DFT results

| crystal | system | method | remark | piezoelectric charge constant d31 [pm/V] | piezoelectric charge constant d15 [pm/V] |
|---|---|---|---|---|---|
| Sc-doped wurtzite Zn0.67Mg0.33O with Sc on 12.5% of cation sites and charge-compensating vacancies on 6.25% of cation sites | unstressed single-domain crystal, disorder represented by a single Zn23Mg16Sc6O48 quasirandom cell | HSE06 hybrid DFT | the same calculation in r2SCAN+rVV10 missed its lab check; uncertain, as one strain is very soft | -14.4 | -6.1 |